1. Ti2TaAg3 in P4/mmm: rSCAN mean density of states in a window of roughly ±0.2 eV centred on EF 0.950 states/eV per atom
2. InPGe in P63/mmc, on the lattice of InBGe: r²SCAN+SOC mean density of states in a window of roughly ±0.2 eV centred on EF 0.395 states/eV per atom